DFT results

Task: estimate the LAK on r²SCAN geometries result for ZnO (P63mc) with Ge on 6.25% of the Zn sites (2.6×10²¹ cm⁻³) (periodic array of neutral dopants, at the undoped r2SCAN lattice, no spin-orbit coupling) (remark: not checked against measurements).
Answer: doping-induced shift of the lowest sublevel of the split valence band edge -0.441 eV, spectral weight of the lowest sublevel of the split valence band edge 9 %, dopant-induced energy shift of the second-lowest-lying state split from the valence-band edge 0.153 eV and spectral weight in the next-to-lowest level arising from valence band edge splitting 62 %

Q: What does r²SCAN ΔSCF on r²SCAN+rVV10 geometries give for an S atom (in C4H4S; bonded to C, and to 2 Mo of the surface) of reacted thiophene (rearranged) on bare Mo(110) slab (coverage 0.89 per nm²) (remark: its lab check passed, but had no case like this; other products may be lower)?
A: The S 2p3/2 binding energy (referenced to the Fermi level, calibrated to one measured line) is 162.34 eV.

Q: What does PBEsol on rescaled r²SCAN geometries give for the interstitial H-H pair in Cu [Fm-3m] (108-site supercell, 5.07 Å apart, sharing no host neighbours, each H beside 6 Cu) (remark: not checked against measurements)?
A: The binding energy (positive for attraction) is -0.014 eV.

Task: estimate the ωB97M-V//ωB97X-D3(BJ) result for the gas-phase dissociative ionization e⁻ + NHMe → CH3 + NH⁺ + 2 e⁻ (parent molecule: methylaminyl radical) (remark: not checked against measurements; a ground state's spin is unsure).
Answer: thermodynamic threshold (T = 0 K) 16.80 eV

Task: estimate the DFT-HSE06 result for a Hf substitutional on Si in beta-Si3N4 (charge -1, spin 1/2, about Cs symmetry, nucleus: Hf with 5 N at 2.00 to 2.72 Å, part of the defect and with the most spin).
Answer: net spin within the atom's Voronoi cell 0.380 electrons, s contribution to the site's PAW-sphere spin magnetisation 0.003 electrons, PAW-sphere p spin population of the atom 0.007 electrons and d contribution to the site's PAW-sphere spin magnetisation 0.298 electrons

Task: estimate the r²SCAN-D4//ωB97X-D3(BJ) result for the gas-phase dissociative electron attachment e⁻ + CoMe(CO)4 → CoMe(CO)3⁻ + CO (remark: not checked against measurements; the double hybrid and the other functionals disagree).
Answer: thermodynamic threshold (T = 0 K) -0.27 eV

Task: estimate the DFT-r2SCAN result for a vacancy on Ga's site in α-Ga2O3 [R-3c] (charge -3) (remark: a lower structure may have been missed; this charge state may not be the stable one).
Answer: d(vac–O) for the 3 O atoms closest to the vacancy 2.08 Å and d(vacancy–O) for the 4th–6th closest O 2.24 Å

Q: What does ωB97M-V/SMD//B3LYP-D4 give for the intermediate formed during F⁻-induced Ge–Sn scission of the GeSn model cluster GeH3-SnH3 in water (3 further explicit waters, etchant at 1 mol/L, direct path with no adduct; at this point: with the bond broken and a new group on the center)?
A: The IAO charge on the central Ge atom is 0.86 e and the IAO atomic charge on the departing Sn atom is -0.20 e.

Task: estimate the r²SCAN+rVV10 on rev-vdW-DF2 geometries result for an ordered monolayer of the thiol C12H10S (R-SH → RS* + ½ H2, R = biphenyl-4-yl) on adsorbate-free Ag(111) surface (remark: not checked against measurements; without the metal adatoms that real thiolates bind; a small difference, which magnifies errors).
Answer: reaction energy per additional molecule as coverage goes from 3.47 to 3.97 nm⁻² (negative if favourable) -1.1 eV and reaction energy per additional molecule as coverage goes from 3.97 to 4.63 nm⁻² (negative if favourable) -1.5 eV

Q: What does DFT-r2SCAN give for a Ga atom (bonded to 5 O; 1.66 Å from the defect) at an O vacancy (charge +2; the missing O was bonded to 3 Ga; nearest metals Ga at 1.7 Å, Ga at 2.1 Å, Ga at 2.7 Å, Ga at 2.7 Å and In at 3.3 Å) in a-InGaZnO4 (cooling rate 3 K/ps) (remark: not checked against measurements; a learned potential made the glass; includes a lasting rearrangement of the glass; without the cell's charged background, about 0.2 eV higher per unit of positive charge; with the core hole its sign may differ)?
A: The initial-state contribution to the Ga 1s binding energy shift from the average over Ga atoms in the defect-free film is 0.45 eV and the initial-state Ga 1s core-level shift (CLS) from the same atom's binding energy in the pristine structure is 0.13 eV.

Q: What does r²SCAN+rVV10 give for the etch step (*Ge)(*GeH)GeF2 + HF(g) → (*Ge)GeF3 + *GeH2 (HF breaking the Ge-Ge chain bond; once the site has reacted with 1 HF) on slab of Ge(110) whose top-layer atoms are each capped with one H (1.36 nm² cell) (remark: its k-points omit Γ, so the gap may be too wide)?
A: The vacuum-aligned HOMO level of the starting slab is -5.24 eV and the vacuum-referenced lowest unoccupied eigenvalue of the slab prior to the step is -3.19 eV.

Task: estimate the DFT-PBEsol result for the Σ3 (110) twist grain boundary in bcc Fe (remark: the same calculation in r2SCAN missed its lab check).
Answer: specific grain boundary energy 0.601 J m-2

Task: estimate the harmonic transition-state theory on RPBE//rev-vdW-DF2 result for the reaction Ti(CH3)2Cp2* → Ti(CH2)(CH3)Cp2* + H* on Si-terminated C49-TiSi2(021) (axes a < c < b).
Answer: base-10 logarithm of the forward reaction rate constant in s⁻¹ at 200 °C -1.3, base-10 logarithm of the forward reaction rate constant in s⁻¹ at 300 °C 1.1, base-10 logarithm of the forward reaction rate constant in s⁻¹ at 400 °C 2.9, log10 of the site-normalized backward rate constant in s⁻¹ at unit coverages, 300 °C -1.1 and log10 of the reactive sticking probability at 300 °C -17.6

Task: estimate the optB88-vdW//rev-vdW-DF2 result for *CH3CH2OH + *O → *CH3CH2O + *OH on W(110) (remark: not checked against measurements).
Answer: reaction energy for separately adsorbed reactants and products -0.23 eV

Task: estimate the r²SCAN+rVV10//rev-vdW-DF2 result for the reaction RuO(CH2CHCH2)* → RuO* + CH2CHCH2* on Ru(0001) (remark: the same calculation in rev-vdW-DF2 missed its lab check).
Answer: activation energy from the adsorbed reactant 0.79 eV

Q: What does r²SCAN+rVV10 give for the reaction P-O + H2 → P-H + H-O of one molecule with one P-O bond in borophosphosilicate glass (Si28B6P4O75, B:P:Si = 3:2:14) (at one 1.56 Å bond picked as typical, with the attacked P bonded to 4 O, and the leaving O to 1 P and 1 Si at an angle of 143° to the bond, at the transition state) (remark: the glass is a bond-switching model; other bonds change too; the highest of 2 saddles; the H passes by way of another atom; a higher saddle may lie on the way)?
A: The imag. freq. (rest of host fixed) is 907 cm⁻¹, the internuclear distance r between the attacked phosphorus and the leaving oxygen is 1.54 Å, the separation between the P under attack and the incoming molecule's attacking H is 2.08 Å, the distance between the attacking H of the molecule and the transferred H is 1.27 Å and the d(O_leaving–H_transferred) is 2.70 Å.

Task: estimate the RPBE//rev-vdW-DF2 result for the elementary step Rh(CH2CHCH2)3* → Rh(CH2CHCH2)2* + CH2CHCH2* over Rh(111) in the presence of 3.8 preadsorbed NH species per nm² (1.57 nm² cell) (remark: the clean surface was searched harder than the layer; only an estimate, as no saddle converged; it binds differently on the clean surface; the clean surface's value is doubtful).
Answer: ΔE_a,app (covered − clean), with gas-phase reference states 0.36 eV

Task: estimate the ωB97M-V//ωB97X-D3(BJ) result for the gas-phase electron-impact dissociative ionization e + GeF2I2 → GeFI2⁺ + F + 2e (remark: not checked against measurements).
Answer: thermodynamic threshold (T = 0 K) 13.03 eV

Task: estimate the r²SCAN-D4//ωB97X-D3(BJ) result for the gas-phase electron-impact dissociative ionization e + MoCl3(NH2) → MoCl2(NH2)⁺ + Cl + 2e (remark: not checked against measurements).
Answer: thermodynamic threshold (T = 0 K) 11.66 eV

Q: What does optB88-vdW//rev-vdW-DF2 give for Al(C2H5)F* dissociation to AlF* + C2H5* on Al3Ti(110)-Al (remark: this method puts whole depositions too far uphill)?
A: The reaction energy for separately adsorbed reactants and products is 0.60 eV.

Q: What does PBE0-D3(BJ)/SMD//B3LYP-D4 give for Si–Si cleavage through HF-assisted water attack on SiH(SiH3)2-SiH3 (a molecular model of silicon) in aqueous solution (3 further explicit waters, etchant at 1 mol/L, direct path with no adduct) (remark: this method missed its lab check)?
A: The Gibbs free energy barrier at 25 °C (largest rise from the reactants or any preceding minimum) is 151.3 kJ mol⁻¹ and the base-10 logarithm of the per-bond Eyring rate in s⁻¹ at 25 °C and an etchant concentration of 1 mol L⁻¹ is -13.7.

Task: estimate the r²SCAN+rVV10 result for the reaction Si-O + HBr → Si-Br + H-O of one molecule with one Si-O bond in amorphous porous organosilicate (SiCOH) with a 2:3 molar ratio of methyl groups to silicon (Si27C18O45H54 structural model) (at one 1.61 Å bond picked as typical, with the attacked Si bonded to 4 O, and the leaving O to 2 Si at an angle of 143° to the bond) (remark: this method missed its lab check on reaction energies; the glass is a bond-switching model).
Answer: ΔG of reaction at 25 °C, 1 bar per gas 0.99 eV, ΔG of reaction at 400 °C, 1 bar per gas 1.54 eV and ΔG of reaction at 900 °C, 1 bar per gas 2.22 eV

Q: What does optB88-vdW//rev-vdW-DF2 give for TaNF4* decomposition to TaF4* + N* on the N termination of ε-TaN(10-11) (remark: the same calculation in rev-vdW-DF2 missed its lab check; the saddle has no imaginary mode on a rigid slab; the barrier may be too low, as DFT didn't follow the whole path)?
A: The activation energy from the adsorbed reactant is 1.35 eV.

Task: estimate the r²SCAN+rVV10 result for the reaction Zr* + 4 Hhfac(g) → Zr vacancy holding 4 H + Zr(hfac)4(g) at a top Zr atom (originally bonded to 6 O) on clean m-ZrO2(-111) (1.33 nm² cell) (remark: this method missed its lab check on which materials etch).
Answer: overall ΔE per removed atom -3.08 eV

Task: estimate the DFT-r2SCAN result for an O atom (bonded to 1 In and 3 Zn; 3.22 Å from the defect) at interstitial H (charge +1; as a hydroxyl; nearest metals Ga at 2.5 Å, Zn at 2.5 Å, Zn at 2.5 Å, Zn at 2.6 Å and Zn at 2.9 Å) in In-Ga-Zn oxide (amorphous, 1:1:4 metal atomic ratio) (remark: such values missed their lab check; a learned potential made the glass).
Answer: nuclear quadrupole coupling constant C_Q of ¹⁷O 2.07 MHz and electric field gradient asymmetry parameter 0.88

Q: What does rev-vdW-DF2 give for the elementary step CH3CCHC* → CH2CCHC* + H* at the Co/Si-terminated (100) surface of CoSi?
A: The d_TS(C-H), breaking bond is 1.82 Å, the magnitude of the imaginary vibrational wavenumber at the saddle point, slab kept rigid is 444 cm⁻¹, the net charge on the adsorbate at the saddle point (Bader partitioning) is -1.83 e and the ZPE correction to E_a,fwd is -0.15 eV.

Task: estimate the PBE0-D3(BJ) on r²SCAN+rVV10 geometries result for the reaction Al-O + H2O → Al-OH + H-O of one molecule with one Al-O bond in amorphous phase of Al2SiO5 (at one 1.7 Å bond picked for a low transition state and for a low product, with the attacked Al bonded to 4 O, and the leaving O to 2 Al at an angle of 126° to the bond) (remark: a learned potential made the glass).
Answer: calculated electronic gap of the cell at k = 0 before the gas molecule enters 6.47 eV and calculated E_g(Γ) of the cell in the reactant complex 6.62 eV

Task: estimate the ωB97M-V//r²SCAN+rVV10 result for the reaction In(C2H5)2* + F* → In vacancy + InF(C2H5)2(g) at a top In atom (originally bonded to 6 F) on InF3(01-12) (1.17 nm² cell) (remark: not checked against measurements; a state may be metastable).
Answer: energy required for desorption of the etch product 2.67 eV

Q: What does PBEsol on HSE06 geometries give for the P–vacancy complex (P_Ge–v_Si) in zincblende Si0.5Ge0.5 (an ordered alloy, charge -1, spin 1, about C3v symmetry, nucleus: Ge with 3 Si at 2.41 to 2.43 Å, with the most spin, mean of 3 alike) (remark: the ground state is unsure; the isotropic part lacks core polarization)?
A: The isotropic hyperfine coupling A_iso of the ⁷³Ge nucleus is -89.1 MHz and the ⁷³Ge dipolar hyperfine constant T (A∥ = a_iso + 2T) is -4.57 MHz.

Task: estimate the r²SCAN + T-matrix and Boltzmann transport result for a Cr substitutional on Ga in wurtzite GaN (charge +1, 2 unpaired electrons, no free-carrier scattering, 1e20 defects/cm³, averaged over directions) (remark: this method missed its lab check on dopants that give free carriers; the defect's scattering is probably a little low; leaves out scattering by the defect's spin or reorientation; the change in the bonds probably reaches beyond the atoms calculated).
Answer: κ_lat at 300 K with the defect modeled as a pure force-constant perturbation 202 W/m-K

Q: What does RPBE//r²SCAN+rVV10 give for the reaction Ge2H6(g) → GeH3* + GeH3* (dissociative adsorption; the two halves go to facing atoms of two dimer rows) at whichever two nearby dimer atoms give the lowest path (bare Si and bare Si) on clean Si(001)-(2×1) surface, ε_xx = ε_yy = +1.5% (2.44 nm² cell) (remark: not checked against measurements; the path was followed in a higher electronic state)?
A: The energy of the product relative to the separated reactants is -1.39 eV.

Task: estimate the scalar-relativistic ωB97M-V result for an isolated neutral Xe–Tl atom pair (lowest electronic state found, classical scattering by the repulsive part of the potential, by centre-of-mass energy) (remark: not checked against measurements).
Answer: transport cross-section σ_tr at E = 100 eV 6.31 Å², transport cross-section σ_tr at E = 300 eV 4.06 Å², transport cross-section σ_tr at E = 1000 eV 2.36 Å² and transport cross-section σ_tr at E = 3000 eV 1.31 Å²